Task: estimate the r2SCAN result for the Pt5CdP (112) surface [P4/mmm].
Answer: surface formation energy 1.5 J/m^2